DFT results

Sb3AsSe3 in R-3m by r2SCAN+D3(BJ) → mass per unit volume 5.980 g/cm^3, average nearest-neighbor distance ⟨dNN⟩ 2.794 Å, unit-cell edge length a 4.022 Å, unit-cell parameter c 80.53 Å, mean first-shell distance at the Se site 2.884 Å
RhCo3Ag3Cu in P-4m2, -2.25% biaxial strain in the (110) plane by TM → net magnetic moment μ 0.8 μB per atom
Cu3MoTi3 in R3m, rhombohedral, at 4.5 GPa by DFT-r2SCAN → unit-cell edge length a 2.747 Å, unit-cell parameter c 45.81 Å, mass per unit volume 7.158 g/cm^3, average nearest-neighbor distance ⟨dNN⟩ 2.610 Å, minimum first-shell coordination distance d_min of Cu 2.482 Å, longest center-to-vertex distance in the Cu coordination polyhedron 2.747 Å
AlGaInSb3 in P3m1, trigonal by DFT-PBEsol → modulus of rigidity (Hill average) 25.28 GPa, modulus of elasticity (Hill average) 64.60 GPa, elastic modulus C11 85.86 GPa, elastic modulus C12 32.24 GPa, elastic modulus C13 26.73 GPa, elastic modulus C33 92.82 GPa
Nb2V3 in R-3m, rhombohedral by DFT-PBEsol → density of states N(E) averaged over approximately EF ± 0.2 eV 1.661 states/eV per atom
CoFe2B2 in Immm, orthorhombic, at 15 GPa by DFT (LDA) → density of states N(E) averaged over approximately EF ± 0.2 eV 0.852 states/eV per atom, spin polarization near EF -27.23 %, maximum atom-resolved spin moment 1.348 Bohr magnetons
AuPd2CuSn2 in P3m1 by HSE12 → density of states N(E) averaged over approximately EF ± 0.2 eV 0.229 states/eV per atom
Au5FCl4 in I4/mmm, tetragonal by SevenNet-l3i5+D3(BJ) (machine-learned potential) → minimum optical phonon frequency ω_min at the Γ point (imaginary modes negative) -74.54 cm^-1